Computed values

At the r2SCAN level, Pu$_{3}$O$_{4}$Te (No. 123) (remark: the magnetic order is undecided) shows a site magnetic moment (max.) of 4.11 μ_B, a magnetisation μ$_{0M}$ of 1.16 T and a magnitude of the spin polarisation of the Fermi-level density of states of 100 %. According to r2SCAN, Fe3Ni6Ga (Cmmm) has a site magnetic moment (max.) of 3.06 μ_B, a magnetisation μ$_{0M}$ of 1.25 T, a magnitude of the spin polarisation of the Fermi-level density of states of 45 % and an E(lowest non-FM order) − E(FM) of 9 meV per magnetic atom. According to PBEsol, Zr27VTe26 (P-6m2) (remark: the magnetic order is undecided) has a site magnetic moment (max.) of 2.24 μ_B, a magnetisation μ$_{0M}$ of 0.05 T, a magnitude of the spin polarisation of the Fermi-level density of states of 29 % and an E(lowest non-FM order) − E(FM) of 0.0 meV per magnetic atom. According to r2SCAN, V$_{3}$PdCu (No. 107) has a site magnetic moment (max.) of 1.33 μ_B, a magnetisation μ$_{0M}$ of 0.00 T, a magnitude of the spin polarisation of the Fermi-level density of states of 0.00 % and an E(lowest non-FM order) − E(FM) of -36 meV per magnetic atom. At the r2SCAN level, Fe$_{14}$CoGe (No. 65) shows a site magnetic moment (max.) of 2.82 μ_B, a magnetisation μ$_{0M}$ of 2.39 T, a magnitude of the spin polarisation of the Fermi-level density of states of 39 % and an E(lowest non-FM order) − E(FM) of 98 meV per magnetic atom. According to PBEsol, Mg$_{7}$CrTa$_{16}$O$_{48}$ (No. 69) has a site magnetic moment (max.) of 2.66 μ_B, a magnetisation μ$_{0M}$ of 0.06 T, a magnitude of the spin polarisation of the Fermi-level density of states of 66 % and an E(lowest non-FM order) − E(FM) of 4 meV per magnetic atom. According to r2SCAN, Cr3Rh5 (Amm2) has a site magnetic moment (max.) of 2.80 μ_B, a magnetisation μ$_{0M}$ of 0.19 T, a magnitude of the spin polarisation of the Fermi-level density of states of 10 % and an E(lowest non-FM order) − E(FM) of -261 meV per magnetic atom. At the r2SCAN level, Rb3(CO3)2 (Pnnm) (remark: the magnetic order is undecided) shows a site magnetic moment (max.) of 0.11 μ_B, a magnetisation μ$_{0M}$ of 0.05 T and a magnitude of the spin polarisation of the Fermi-level density of states of 100 %. At the r2SCAN+rVV10 level, Sr2Cu2CoO2Se2 (I4/mmm) shows a site magnetic moment (max.) of 2.37 μ_B, a magnetisation μ$_{0M}$ of 0.00 T and an E(lowest non-FM order) − E(FM) of -107 meV per magnetic atom. According to r2SCAN, Cr$_{2}$VO$_{6}$ (No. 136) has a site magnetic moment (max.) of 2.01 μ_B, a magnetisation μ$_{0M}$ of 0.68 T, a magnitude of the spin polarisation of the Fermi-level density of states of 100 % and an E(lowest non-FM order) − E(FM) of 51 meV per magnetic atom. According to r2SCAN, CoTa$_{2}$O$_{6}$ (No. 136) has a site magnetic moment (max.) of 2.57 μ_B, a magnetisation μ$_{0M}$ of 0.00 T and an E(lowest non-FM order) − E(FM) of -4 meV per magnetic atom. At the r2SCAN level, ScMnGe (P-62m) shows a site magnetic moment (max.) of 3.56 μ_B, a magnetisation μ$_{0M}$ of 0.00 T, a magnitude of the spin polarisation of the Fermi-level density of states of 0.00 % and an E(lowest non-FM order) − E(FM) of -52 meV per magnetic atom. At the PBE0 level, AlTa$_{2}$O$_{6}$ (No. 136) shows a site magnetic moment (max.) of 0.19 μ_B, a magnetisation μ$_{0M}$ of 0.00 T and an E(lowest non-FM order) − E(FM) of -7 meV per magnetic atom. At the r2SCAN level, ZrRh$_{2}$Au (No. 123) (remark: the magnetic order is undecided) shows a site magnetic moment (max.) of 0.20 μ_B, a magnetisation μ$_{0M}$ of 0.07 T, a magnitude of the spin polarisation of the Fermi-level density of states of 32 % and an E(lowest non-FM order) − E(FM) of 2 meV per magnetic atom. At the HSE06 level, CaLa$_{7}$Ta$_{8}$O$_{8}$N$_{16}$ (No. 1) shows a site magnetic moment (max.) of 0.43 μ_B and a magnetisation μ$_{0M}$ of 0.00 T. According to r2SCAN, Co$_{3}$InSn$_{2}$ (No. 191) has a site magnetic moment (max.) of 1.21 μ_B, a magnetisation μ$_{0M}$ of 0.00 T, a magnitude of the spin polarisation of the Fermi-level density of states of 0.00 % and an E(lowest non-FM order) − E(FM) of -32 meV per magnetic atom.